According to r2SCAN+rVV10, a Pbcn GeO<sub>2</sub> (001) slab model (α-PbO<sub>2</sub> prototype, 6 cation layers, no substrate) (indices defined for lattice constants 4.3, 5.3, 4.8 Å, nothing adsorbed) (remark: the same calculation in HSE06 missed its lab check; the k-mesh can miss a band edge) has an ionisation potential from the bulk valence band maximum averaged over the two faces of 9.08 eV. According to one-shot HSE06 on r2SCAN+rVV10 orbitals and geometries, a free-standing (101) film of 6 cation layers cut from tetragonal (P42/nmc) ZrO2 (indexed on a 3.6 × 3.6 × 5.2 Å cell, with 2 H2O taken up on each face, doped with 1 La for Zr and 1 interstitial H per 45 Å² cell, dopants in the outermost cation layer) (remark: not checked against measurements; includes a lasting rearrangement of the host; sensitive to the arrangement of H; the k-mesh can miss a band edge) has an ionization potential (IP) at the face nearest the dopants of 7.18 eV, an ionisation potential of the surface furthest from the dopants of 7.70 eV, a surface electron affinity on the side of the slab closer to the dopants of 1.28 eV, an electron affinity (EA) at the face farther from the dopants of 1.80 eV and a theoretical energy band gap (counting any surface states) of 5.90 eV. According to r2SCAN+rVV10, the 6-cation-layer free-standing (001) slab of C2/m θ-Al<sub>2</sub>O<sub>3</sub> (11.8 × 2.9 × 5.6 Å cell setting, bare surfaces, lateral lattice parameters relaxed, areas from the unrelaxed slab) (remark: not checked against measurements; the k-mesh can miss a band edge) has an IP (average of both sides) of 8.62 eV and an EA (average of both surfaces) of 4.71 eV. According to one-shot HSE06 on r2SCAN+rVV10 orbitals and geometries, an isolated TiO<sub>2</sub>(101) slab of 6 cation layers cleaved from bulk anatase (I41/amd) (dopants in the surface cation layer: 1 Zr for Ti in a bare 2×1 cell of 39 Å²) (remark: not checked against measurements; the k-mesh can miss a band edge) has an ionization potential (IP) at the face nearest the dopants of 8.53 eV and an ionisation potential of the surface furthest from the dopants of 8.39 eV. At the r2SCAN+rVV10 level, an unsupported 12-cation-layer (011) slab cleaved from ferroelectric o-ZrO<sub>2</sub> (Pca21) (c as the polar axis, unpassivated) (remark: the same calculation in HSE06 missed its lab check; it may have no barrier to the lower form; only metastable; the k-mesh can miss a band edge) shows an E<sub>vac</sub> − E<sub>VBM</sub>(bulk) at the positive polar surface of 5.32 eV and an E<sub>vac</sub> − E<sub>VBM</sub>(bulk) at the negative polar surface of 7.63 eV. At the one-shot HSE06 on r2SCAN+rVV10 orbitals and geometries level, an unsupported 6-cation-layer (111) slab cleaved from ferroelectric o-Hf<sub>0.5</sub>Zr<sub>0.5</sub>O<sub>2</sub> (Pca21) (polar axis c, Hf and Zr in alternate planes, with 1 × (OH⁻ added on the positive face and H⁺ added on the negative face), doped with 1 Si for Hf per 45 Å² cell, dopants in the outermost cation layer at the polarization's positive face) (remark: not checked against measurements; sensitive to the arrangement of H; the k-mesh can miss a band edge) shows an ionization potential of the positively poled surface of 7.39 eV, an ionisation energy at the polarisation's negative face of 7.03 eV, an EA of the positively polarized surface of 1.81 eV, an electron affinity of the negative polar surface of 1.45 eV and a theoretical energy band gap (counting any surface states) of 5.59 eV. At the r2SCAN+rVV10 level, a free-standing (211) film of 5 cation layers cut from antipolar orthorhombic (Pbca) HfO2 (indexed on a 10.0 × 5.2 × 5.0 Å cell, with 4 × (O replaced by NH) on each face per 89 Å² cell) (remark: the same calculation in HSE06 missed its lab check; sensitive to the arrangement of H; the k-mesh can miss a band edge) shows an ionisation potential from the bulk valence band maximum averaged over the two faces of 6.64 eV. According to one-shot HSE06 on r2SCAN+rVV10 orbitals and geometries, a wurtzite ZnO (10-10) slab model (space group P63mc, 6 cation layers, no substrate) ((2×1) surface supercell, unpassivated, 1 In_Zn + 1 N_O per 34 Å², dopants in the central layers) (remark: not checked against measurements; the k-mesh can miss a band edge) has an IP (average of both sides) of 6.73 eV, an EA (average of both surfaces) of 4.66 eV and a theoretical energy band gap (counting any surface states) of 2.07 eV. At the r2SCAN+rVV10 level, an m-Hf<sub>0.5</sub>Zr<sub>0.5</sub>O<sub>2</sub> (001) slab in vacuum (P21/c, 6 cation layers) (Hf planes alternating with Zr planes, H<sub>2</sub>O coverage: 3 per 27 Å² cell on each face) (remark: not checked against measurements; some molecules are loosely bound and turn easily; sensitive to the arrangement of H; the k-mesh can miss a band edge) shows an ionization potential (IP) at the face with the higher vacuum level of 7.18 eV, an electron affinity referenced to the higher of the slab's two vacuum levels of 2.75 eV and a depth of the conduction band minimum below the lower of the two surface vacuum levels of 1.60 eV. At the r2SCAN+rVV10 level, an isolated slab of 4 cation layers cleaved from bulk α-Ga<sub>2</sub>O<sub>3</sub> (corundum, R-3c) along the (11-20) plane (indices defined for lattice constants 5.0, 5.0, 13.4 Å, nothing adsorbed) (remark: the same calculation in HSE06 missed its lab check; the k-mesh can miss a band edge) shows an ionisation potential from the bulk valence band maximum averaged over the two faces of 8.35 eV. According to one-shot HSE06 on r2SCAN+rVV10 orbitals and geometries, a free-standing (100) film of 6 cation layers cut from rutile (P42/mnm) SnO2 (2×1 cell, with 1 × (O added as a peroxide) on each face per 30 Å² cell) (remark: this method missed its lab check; the k-mesh can miss a band edge) has an ionisation potential from the bulk valence band maximum averaged over the two faces of 10.00 eV. According to one-shot HSE06 on r2SCAN+rVV10 orbitals and geometries, an m-Hf<sub>0.5</sub>Zr<sub>0.5</sub>O<sub>2</sub> (001) slab in vacuum (P21/c, 6 cation layers) (Hf and Zr planes in alternation, 2×1 cell, bare slab, 2 In substituted for Hf and 1 O vacancy per 53 Å² cell, dopants in the surface cation layer of the pre-doping lower-vacuum-level face) (remark: not checked against measurements; the k-mesh can miss a band edge) has an E<sub>vac</sub> − E<sub>VBM</sub> at the face with the higher vacuum level before doping of 8.82 eV, an ionisation energy at the face with the lower vacuum level before doping of 8.29 eV, an EA of the face with the higher vacuum level before doping of 4.47 eV, an electron affinity of the surface that had the lower vacuum level before doping of 3.94 eV and a theoretical energy band gap (counting any surface states) of 4.35 eV. According to one-shot HSE06 on r2SCAN+rVV10 orbitals and geometries, a free-standing (001) film of 6 cation layers cut from monoclinic (P21/c) ZrO2 (2×1 cell, bare, doped with 1 Sn for Zr per 54 Å² cell, dopants in the middle layers) (remark: not checked against measurements; the k-mesh can miss a band edge) has an ionization potential (IP) at the face with the higher vacuum level of 8.91 eV, an E<sub>vac</sub> − E<sub>VBM</sub> at the surface with the lower E<sub>vac</sub> of 8.71 eV, an electron affinity referenced to the higher of the slab's two vacuum levels of 3.72 eV, a depth of the conduction band minimum below the lower of the two surface vacuum levels of 3.52 eV and a theoretical energy band gap (counting any surface states) of 5.19 eV. According to one-shot HSE06 on r2SCAN+rVV10 orbitals and geometries, an isolated slab with 6 metal-atom layers built from bulk P42/nmc ZrO<sub>2</sub> in the (101) orientation (indices based on a 3.6 × 3.6 × 5.2 Å cell, adsorbate-free, 1 Y on the Zr sublattice with 1 H interstitials per 45 Å² cell, dopants in the second cation plane from the surface) (remark: not checked against measurements; the k-mesh can miss a band edge) has an ionization potential (IP) at the face nearest the dopants of 7.77 eV, an ionisation potential of the surface furthest from the dopants of 7.46 eV, a surface electron affinity on the side of the slab closer to the dopants of 2.71 eV, an electron affinity (EA) at the face farther from the dopants of 2.40 eV and a theoretical energy band gap (counting any surface states) of 5.06 eV. According to one-shot HSE06 on r2SCAN+rVV10 orbitals and geometries, an unsupported 6-cation-layer slab model of the rutile (P42/mnm) TiO<sub>2</sub> (110) surface (Ta,N co-doped 2×1 cell, 1 Ta on Ti and 1 N on O per 38 Å² cell, bare, dopants in the outermost cation layer) (remark: not checked against measurements; the k-mesh can miss a band edge) has an ionization potential (IP) at the face nearest the dopants of 7.67 eV and an ionisation potential of the surface furthest from the dopants of 7.96 eV. According to one-shot HSE06 on r2SCAN+rVV10 orbitals and geometries, an unsupported 6-cation-layer slab model of the rutile (P42/mnm) TiO<sub>2</sub> (110) surface ((2×1) surface supercell, unpassivated, 2 Nd_Ti + 1 V_O per 38 Å², dopants in the top cation layer) (remark: not checked against measurements; the k-mesh can miss a band edge; 4f levels left out) has an ionization potential (IP) at the face nearest the dopants of 8.35 eV and an ionisation potential of the surface furthest from the dopants of 8.26 eV. According to r2SCAN+rVV10, an unsupported 6-cation-layer (111) slab cleaved from ferroelectric o-ZrO<sub>2</sub> (Pca21) (polar axis c, with 1 × (OH⁻ added on the positive face and H⁺ added on the negative face), doped with 1 Al for Zr and 1 interstitial H per 46 Å² cell, dopants in the outermost cation layer at the polarization's negative face) (remark: not checked against measurements; includes a lasting rearrangement of the host; sensitive to the arrangement of H; the k-mesh can miss a band edge) has an ionization potential of the positively poled surface of 6.52 eV, an ionisation energy at the polarisation's negative face of 6.80 eV, an EA of the positively polarized surface of 2.56 eV, an electron affinity of the negative polar surface of 2.84 eV and a theoretical energy band gap (counting any surface states) of 3.96 eV. According to r2SCAN+rVV10, an isolated TiO<sub>2</sub>(101) slab of 6 cation layers cleaved from bulk anatase (I41/amd) ((2×1) surface supercell, unpassivated, 1 Ca_Ti + 1 V_O per 39 Å², dopants in the top cation layer) (remark: not checked against measurements; the k-mesh can miss a band edge) has an ionization potential (IP) at the face nearest the dopants of 6.14 eV, an ionisation potential of the surface furthest from the dopants of 7.64 eV, a surface electron affinity on the side of the slab closer to the dopants of 3.55 eV, an electron affinity (EA) at the face farther from the dopants of 5.05 eV and a theoretical energy band gap (counting any surface states) of 2.59 eV. At the one-shot HSE06 on r2SCAN+rVV10 orbitals and geometries level, an m-ZrO<sub>2</sub> (001) slab in vacuum (P21/c, 6 cation layers) (2×1 cell with bare faces: 2 In substituted for Zr, 1 V_O, 54 Å² cell, dopant layer = 2nd cation layer from the surface) (remark: not checked against measurements; the k-mesh can miss a band edge) shows an ionization potential (IP) at the face nearest the dopants of 7.74 eV, an ionisation potential of the surface furthest from the dopants of 8.85 eV, a surface electron affinity on the side of the slab closer to the dopants of 3.11 eV, an electron affinity (EA) at the face farther from the dopants of 4.22 eV and a theoretical energy band gap (counting any surface states) of 4.63 eV. According to r2SCAN+rVV10, a free-standing (0001) film of 6 cation layers cut from hexagonal (P-3m1) La2O3 (indexed on a 3.9 × 3.9 × 6.1 Å cell, 2×2 cell, bare, doped with 1 Sc for La per 53 Å² cell, dopants in the second cation layer) (remark: not checked against measurements; the k-mesh can miss a band edge) has an ionization potential (IP) at the face nearest the dopants of 5.35 eV, an ionisation potential of the surface furthest from the dopants of 5.21 eV, a surface electron affinity on the side of the slab closer to the dopants of 1.50 eV, an electron affinity (EA) at the face farther from the dopants of 1.36 eV and a theoretical energy band gap (counting any surface states) of 3.86 eV. At the one-shot HSE06 on r2SCAN+rVV10 orbitals and geometries level, an m-ZrO<sub>2</sub> (001) slab in vacuum (P21/c, 6 cation layers) (p(2×1), clean surfaces, 1 substitutional Ca at Zr sites with 1 O vacancy per 54 Å² cell, dopants in the middle of the film) (remark: not checked against measurements; the doped film is only metastable; the k-mesh can miss a band edge) shows an ionization potential (IP) at the face with the higher vacuum level of 8.89 eV, an E<sub>vac</sub> − E<sub>VBM</sub> at the surface with the lower E<sub>vac</sub> of 8.45 eV, an electron affinity referenced to the higher of the slab's two vacuum levels of 3.83 eV, a depth of the conduction band minimum below the lower of the two surface vacuum levels of 3.39 eV and a theoretical energy band gap (counting any surface states) of 5.06 eV. At the r2SCAN+rVV10 level, a free-standing (001) film of 6 cation layers cut from antipolar orthorhombic (Pbca) Hf0.5Zr0.5O2 (indexed on a 10.0 × 5.2 × 5.1 Å cell, Hf and Zr in alternate planes, bare, doped with 1 Ti for Hf per 53 Å² cell, dopants in the outermost cation layer) (remark: not checked against measurements; the k-mesh can miss a band edge) shows an ionization potential (IP) at the face nearest the dopants of 7.17 eV, an ionisation potential of the surface furthest from the dopants of 7.07 eV, a surface electron affinity on the side of the slab closer to the dopants of 3.78 eV, an electron affinity (EA) at the face farther from the dopants of 3.68 eV and a theoretical energy band gap (counting any surface states) of 3.39 eV. According to one-shot HSE06 on r2SCAN+rVV10 orbitals and geometries, an unsupported 6-cation-layer slab model of the rutile (P42/mnm) TiO<sub>2</sub> (110) surface ((2×1) surface supercell, unpassivated, 2 Sm_Ti + 1 V_O per 38 Å², dopants in the top cation layer) (remark: not checked against measurements; includes a lasting rearrangement of the host; the k-mesh can miss a band edge; 4f levels left out) has an ionization potential (IP) at the face nearest the dopants of 7.87 eV and an ionisation potential of the surface furthest from the dopants of 8.26 eV. At the one-shot HSE06 on r2SCAN+rVV10 orbitals and geometries level, an m-ZrO<sub>2</sub> (-111) slab in vacuum (P21/c, 6 cation layers) (clean surfaces, 1 Mg substituting for Zr and 1 O vacancy per 44 Å² cell, dopants in the surface cation layer) (remark: not checked against measurements; the k-mesh can miss a band edge) shows an ionization potential (IP) at the face nearest the dopants of 7.35 eV, an ionisation potential of the surface furthest from the dopants of 7.59 eV, a surface electron affinity on the side of the slab closer to the dopants of 2.26 eV, an electron affinity (EA) at the face farther from the dopants of 2.50 eV and a theoretical energy band gap (counting any surface states) of 5.10 eV.